Compound, Space group, System, Theory, Remark, Specific surface energy [J/m²]
layered hexagonal MgMoN2, -, (0001) facet, PBEsol, may be polar, 3.58
La4Mg3O9, Cc, (11-1) facet, r²SCAN, -, 0.98
Ti2Be3Zn, P63/mmc, (10-13) surface, r²SCAN, -, 2.28
Co3CuN, Pm-3m, (100) surface, r²SCAN, -, 2.02